Calculated properties

Q: What does RPBE//rev-vdW-DF2 give for the reaction Ru(CH2CHCH2)2(cod)(g) + 7 N2H4(g) → Ru(s) + 14 HCN(g) + 18 H2(g) (cod: 1,5-cyclooctadiene) (remark: this method missed its lab check, putting depositions too far uphill)?
A: The ZPE-uncorrected reaction energy (electronic energies only) is 13.60 eV, the ΔG$_{rxn}$ (200 °C, each gas at 1 bar) is -7.59 eV, the ΔG$_{rxn}$ (300 °C, each gas at 1 bar) is -11.00 eV and the ΔG$_{rxn}$ (400 °C, each gas at 1 bar) is -14.46 eV.

Task: estimate the optB88-vdW//rev-vdW-DF2 result for the reaction Rh(CH2CHCH2)(CO)2(g) + 3/2 N2H4(g) → Rh(s) + 3 HCN(g) + 2 CO(g) + 4 H2(g) (remark: this method missed its lab check, putting depositions too far uphill).
Answer: ZPE-uncorrected reaction energy (electronic energies only) 4.29 eV, ΔG$_{rxn}$ (200 °C, each gas at 1 bar) -1.00 eV, ΔG$_{rxn}$ (300 °C, each gas at 1 bar) -1.87 eV and ΔG$_{rxn}$ (400 °C, each gas at 1 bar) -2.74 eV